| compound | symmetry | case | functional | surface energy per unit area [J m⁻²] |
|---|---|---|---|---|
| monoclinic Ru$_{9}$CoTc$_{3}$ | Pm, no. 6 | (201) facet | r2SCAN meta-GGA | 2.57 |
| orthorhombic Ga$_{2}$Sr$_{5}$As$_{6}$ | Pbam, no. 55 | (010) facet | r2SCAN meta-GGA | 0.72 |
| tetragonal Hf$_{2}$Si | I4/mcm, no. 140 | (321) facet | DFT (PBEsol) | 2.52 |
| monoclinic AlCdCuTe$_{3}$ | Cc, no. 9 | (010) facet | r2SCAN meta-GGA | 0.26 |
| Cu2NiTeO6 | I212121 | (101) surface | r²SCAN+U | 1.03 |
| orthorhombic ZnMgO$_{2}$ | Pna2$_{1}$, no. 33 | (320) facet | r2SCAN meta-GGA | 1.36 |
| rhombohedral Al$_{9}$Sr$_{5}$ | R$\bar{3}$m, no. 166 | (0001) facet | r2SCAN meta-GGA | 0.62 |
| inverse spinel SnZn$_{2}$O$_{4}$ | Imma, no. 74 | (101) facet | r2SCAN meta-GGA | 1.18 |